Calculated properties

Compound & Symmetry & Method & Theoretical energy band gap [eV] \\
\hline
MnSn$_{2}$O$_{6}$ & P4$_{2}$/mnm & r²SCAN+U & 1.32 \\
CsK$_{2}$As & Fm$\bar{3}$m & QSGW & 2.37 \\
La2ZnNiS5 & Cmc21 & r²SCAN+rVV10 & 1.48 \\
NbSeO$_{4}$ & P2$_{1}$/c & r²SCAN+rVV10 & 0.84 \\
Cr$_{2}$SnGe & P2$_{1}$/m & r2SCAN meta-GGA & 0.00 \\
NaCuMn$_{2}$Se$_{3}$ & Cmcm & HSE06 hybrid DFT & 1.65 \\
CuZrO$_{3}$ & P$\bar{1}$ & r2SCAN meta-GGA & 1.47 \\
In$_{2}$AlO$_{4}$ & P6$_{3}$/mmc & r2SCAN meta-GGA & 0.00 \\
Na$_{2}$Ru$_{2}$Ge$_{2}$B & I4/mmm & r2SCAN meta-GGA & 0.00 \\
V$_{4}$O$_{5}$ & I4/m & HSE06 hybrid DFT & 1.69 \\
BeBrCl & Cmc2$_{1}$ & G0W0 with spin-orbit coupling & 8.47 \\
BaSiBi$_{2}$ & P$\bar{1}$ & r2SCAN meta-GGA & 0.00 \\
NaGd$_{4}$H$_{3}$Br$_{8}$ & Pm & HSE06 hybrid DFT & 1.03 \\
La$_{2}$Cu$_{2}$O$_{5}$ & P4$_{2}$/m & r²SCAN+U & 1.54 \\
La$_{3}$MoO$_{6}$ & R$\bar{3}$ & r2SCAN meta-GGA & 1.62 \\
Sr$_{2}$CoRh$_{3}$ & R$\bar{3}$m & r2SCAN meta-GGA & 0.00 \\
Zn$_{3}$Sb$_{2}$P$_{4}$ & P$\bar{1}$ & r²SCAN+rVV10 & 0.86 \\
FeCoP & F$\bar{4}$3m & r2SCAN meta-GGA & 0.00 \\
V$_{12}$Cu$_{3}$Ga$_{4}$AlN$_{4}$ & R3 & DFT (PBEsol) & 0.00 \\
TiGa3Si2 & Imm2 & r2SCAN meta-GGA & 0.00 \\
HgZnAs$_{4}$ & F222 & HSE06 hybrid DFT & 0.27 \\
Zn$_{2}$Ge$_{4}$(NH$_{3}$)$_{4}$(CH$_{3}$)$_{4}$SeS$_{7}$ & P1 & HSE06 hybrid DFT & 3.65 \\
YGaMoO$_{6}$ & P2$_{1}$/c & r2SCAN meta-GGA & 2.52 \\
BiNi$_{2}$ScO$_{6}$ & Pmc2$_{1}$ & r²SCAN+U & 0.00 \\